According to GGA-PBEsol, a neutral oxygen vacancy (V_O) (5-fold site) in CsSr2Nb3O10 (space group P4/mmm) (32-atom cell, μi = μi(pure element)) has a ΔEf of 5.02 eV.
At the BEEF-vdW level, the (100) surface of Ru2O5 (space group C2/m) (7.7 Å film) shows a vacuum work function of 6.06 eV.
According to PET-OMat-S+D3(BJ) (machine-learned potential), a substitutional molybdenum impurity at the gallium site (Mo_Ga) in gallium monosulfide (GaS) (space group R-3m) (substituted fraction x = 1/14) has a ΔE_sub of 2.84 eV.
At the rVV10 level, a neutral selenium antisite on the sulfur site (Se_S) (site 5 of 5) in HfSn3S5Se3 (space group Pm) (36-atom cell, μi = μi(pure element)) shows a ΔEf of 0.31 eV.